Q: What does r²SCAN+rVV10 give for rearranged OH-terminated amorphous SiO$_{2}$ with 4.1 OH/nm² replaced by F (surface area of 1.45 nm² per cell) (remark: a rebuilt layer, which a real surface needn't reach; from a provisional projection; one patch of a glass that a learned potential made)?
A: The mean ICOHP per F-Si bond, added F with 1 Si neighbors is -9.22 eV and the ⟨ICOBI⟩(F–Si), added F, CN_Si = 1 is 0.69.